First-principles data

crystal; space group; case; functional; remark; result
amorphous In-Ga-Zn oxide (In:Ga:Zn = 1:3:6); -; O atom (bonded to 1 In, 1 Ga and 2 Zn at 1.86 to 2.18 Å), defect-free, quenched sample 7; r²SCAN; "such values missed their lab check; a learned potential made the glass"; "quadrupole coupling C_Q of ¹⁷O 2.69 MHz; field-gradient asymmetry η 0.81"
Ni-atom interstitial in amorphous SiCN:H film material with hydrogen concentration of 21 at.%; -; charge state +3, ground-state site in each structural model, averaged over models; r²SCAN; "the glass is a bond-switching model; the guest binds to a flaw of the glass in some cells; charge or spin leaves the guest in some cells"; "Bader charge of Ni 0.42 e; net spin moment 1 μB"
WF6 (g) + 3 CH3CH(CH3)OH (g) = W (s) + 3 CH3C(CH3)O (g) + 6 HF (g); -; -; RPBE//rev-vdW-DF2; this method missed its lab check, putting depositions too far uphill; "electronic reaction energy 4.25 eV; reaction free energy with each gas at 1 bar (200 °C) 0.21 eV; reaction free energy with each gas at 1 bar (300 °C) -0.55 eV; reaction free energy with each gas at 1 bar (400 °C) -1.31 eV"
3-atom magnesium cluster on oxygen-covered Mo(110) (1/2 monolayer, three-fold hollows, 2×1); -; lowest-energy configuration found, surface reaction allowed; r²SCAN+rVV10; it reacts with the surface, and a lower structure may well be missing; "shortest Mg-Mg distance within the cluster 2.80 Å; shortest distance to a surface O atom 1.92 Å; net Bader charge on the cluster 5.12 e; net Hirshfeld spin moment on the cluster 0.0 μB; adhesion energy against the free cluster frozen in this shape (positive if bound) 7.27 eV"
amorphous InGaZnO4 surface model (OH coverage = 6.9 nm⁻²); -; "band of the rock of CH3 bonded to Si (the 3rd highest in wavenumber of 3 such; one mode per cell) at the reacting site after the step O-H* + SiMe3(NMe2) → O-SiMe3* + HNMe2, computational cell 1.2 nm² in area"; rev-vdW-DF2; "not checked against measurements; one small patch, and a learned potential made the glass; the product may have lower forms"; infrared intensity (per cell, field normal to the surface) 0.0 km/mol
a (110) superlattice of perovskite SrTiO3 and SrZrO3; -; 3 and 1 cation planes in turn, stress-free, space group P21, pseudocubic axes a ≤ b; LDA; not checked against measurements; "lattice constant a 3.881 Å; lattice constant b 3.937 Å; lattice constant c 3.914 Å; volume per formula unit 59.81 Å³; mean bond angle at the anions that join octahedra 165.6 degrees; largest deviation of a cell angle from 90° 0.1 degrees"
saddle point for the gas-phase WOCl4 + HBr → WOBrCl3 + HCl protonolysis reaction; -; reaction path with 2S+1 = 1; ωB97X-D3(BJ); -; "magnitude of the imaginary frequency 340 cm-1; total Hirshfeld charge on the first reactant's atoms 0.09 e"
amorphous In-Ga mixed oxide with a molar In-to-Ga ratio of 1:5; -; "O atom (neighbours Ga at 1.83 Å (which has 4 O), Ga at 1.88 Å (4 O), Ga at 1.92 Å (4 O); 2.42 Å from the defect) at an O vacancy (charge +2; the missing O was bonded to 3 Ga; nearest metals Ga at 2.2 Å, Ga at 2.6 Å, Ga at 2.9 Å, Ga at 3.1 Å and Ga at 3.1 Å)"; HSE06 on r²SCAN geometries; "such values missed their lab check; a learned potential made the glass"; "quadrupole coupling C_Q of ¹⁷O 6.53 MHz; field-gradient asymmetry η 0.43"
CF2 on unpassivated TaC(100); -; coverage 0.78 per nm², reacted: split into CF (on C and Ta) and F (on Ta), 1 C-F bond opened; r²SCAN+rVV10; "this method missed its lab check; other products may be lower"; reactive adsorption energy from the gas (negative if exothermic) -4.05 eV
Al (aluminum); Fm-3m; lanthanum diffusion by exchange with a vacancy, replacing aluminum, with an aluminum-site vacancy as its partner; PBEsol on r²SCAN geometries; the same calculation in r2SCAN missed its lab check on differences between solutes; "activation energy of diffusion with equilibrium vacancies 0.75 eV; activation energy of diffusion at a fixed vacancy concentration 0.06 eV"
the reaction 10 HfCp2Cl2(g) + 2 Si2Cl6(g) + 57/2 H2(g) → Hf5Si4(s) + 5 HfCl4(g) + 85/2 C2H2(g) + 15 CH4(g) + 12 HCl(g); -; -; rev-vdW-DF2; this method missed its lab check, putting depositions too far uphill; "electronic reaction energy 97.83 eV; reaction free energy with each gas at 1 bar (200 °C) 66.15 eV; reaction free energy with each gas at 1 bar (300 °C) 59.75 eV; reaction free energy with each gas at 1 bar (400 °C) 53.39 eV"
dissociation of adsorbed CH3CH2I into CH3CHI* and H* on Ir(111) bearing 1.9 hexafluoroacetylacetonate per nm²; -; 1.61 nm² cell, hfac: hexafluoroacetylacetonate; harmonic transition-state theory on RPBE//rev-vdW-DF2; the reactant is unbound in this method, so this means little; "log10 of the forward rate constant in s⁻¹ (200 °C) 2.2; log10 of the forward rate constant in s⁻¹ (300 °C) 3.9; log10 of the forward rate constant in s⁻¹ (400 °C) 5.1"